r²SCAN+rVV10 run on SiMe3(OH) adsorbed on bare Ir(111), associative (non-dissociative) adsorption at 0.98 nm⁻² finished: Bader net charge on the adsorbed molecule or its fragments = 0.07 e, change in surface work function due to the adsorbate = -1.22 eV
rev-vdW-DF2 run on SiF2N(CH3)2 adsorbed on Si-terminated MnP-type RhSi(011) (axes b < a < c) finished: net adsorbate charge (Bader partitioning of the electron density) = -0.04 e, adsorption-induced work function change at a coverage of one adsorbate per 1.58 nm² = -0.41 eV, maximum harmonic vibrational wavenumber of the adsorbate = 3025 1/cm
r²SCAN+rVV10 run on benzaldehyde adsorbed on diamond(100)-(2×1), with one H on each dimer atom, associative (non-dissociative) adsorption at 0.99 nm⁻² finished: Bader net charge on the adsorbed molecule or its fragments = -0.01 e, adsorption-induced vacuum level shift = -0.10 eV
r²SCAN+rVV10 run on Si2Cl6 on an a-SiO2 surface with an OH density of 4.1 nm⁻², associative (non-dissociative) adsorption at 0.69 nm⁻² (remark: one small patch, and a learned potential made the glass; the surface is metastable, as it has a lower form; some Bader basins are ill defined) finished: Bader net charge on the adsorbed molecule or its fragments = 0.04 e
rev-vdW-DF2 run on SiBr2Cl adsorbed on Si-terminated Mo3Si(110) finished: net adsorbate charge (Bader partitioning of the electron density) = -0.45 e, adsorption-induced work function change at a coverage of one adsorbate per 1.35 nm² = 0.27 eV, maximum harmonic vibrational wavenumber of the adsorbate = 508 1/cm
rev-vdW-DF2 run on CH3O adsorbed on the Ru(10-11) surface finished: net adsorbate charge (Bader partitioning of the electron density) = -0.46 e, adsorption-induced work function change at a coverage of one adsorbate per 0.93 nm² = -0.65 eV, maximum harmonic vibrational wavenumber of the adsorbate = 3020 1/cm
r²SCAN+rVV10 run on SiHCl3 adsorbed on TiN(111), with a full layer of O in the places of the next N, coverage 1.08 per nm², intact (remark: an idealized termination) finished: Bader net charge on the adsorbed molecule or its fragments = 0.02 e, change in surface work function due to the adsorbate = -0.32 eV
r²SCAN+rVV10 run on CoCp(CO)2 adsorbed on bare bixbyite In2O3(111), coverage 0.56 per nm², intact finished: Bader net charge on the adsorbed molecule or its fragments = 0.06 e, adsorption-induced vacuum level shift = -0.83 eV